Calculated properties

HISS predicts that a V_As–N complex near the interface of Al$_{2}$O$_{3}$ with Ga-terminated GaAs(001) (1.7 Å into the GaAs from interface 1, the upper cation-terminated (001) face of GaAs against Al2O3) (remark: one site in one model; the same calculation in HSE06 missed its lab check) has an E(0/-1) − E$_{V}$, with E$_{V}$ of GaAs of 1.49 eV.

r²SCAN gives Ga-on-As substitution close to the HfO$_{2}$/GaAs(110) heterointerface (3.1 Å into the GaAs from interface 1, the upper (110) face of GaAs against HfO2, at a site bonded to 4 Ga) (remark: one site in one model; one charge is only metastable; includes a wider rearrangement of the stack; not converged with the cell's size; the same calculation in HSE06 missed its lab check) an E(+2/+1) − E$_{V}$, with E$_{V}$ of GaAs of -0.33 eV and an E(+2/0) − E$_{V}$, with E$_{V}$ of GaAs of -0.19 eV.